First-principles data

[LDA] monoclinic Li2ScMnSe4 (No. 10) (remark: doubtful: it includes the strain energy of another functional's geometry): formation energy = -1.09 eV atom⁻¹
[r2SCAN] hexagonal ruthenium sesquisilicide (No. 194): formation energy = -0.30 eV atom⁻¹
[MACE-MPA-0+D3(BJ) (machine-learned potential)] wurtzite beryllium sulfide: formation energy = -1.14 eV atom⁻¹; vs experiment: BeS (zincblende, F-43m): formation enthalpy -56 kcal/mol (298.15 K, solution calorimetry)
[r2SCAN] TaRh2Al3 (P4mm): formation energy = -0.73 eV atom⁻¹
[r2SCAN] orthorhombic Mg3La3Sc3Cd2In (No. 44): formation energy = -0.25 eV atom⁻¹
[PBEsol] Mg2HgZn2Se5 (R3m): formation energy = -0.77 eV atom⁻¹
[r2SCAN] cubic Na4AuCl3 (No. 221): formation energy = -1.57 eV atom⁻¹
[LDA] trigonal GeSn2S5Se (No. 156): formation energy = -0.46 eV atom⁻¹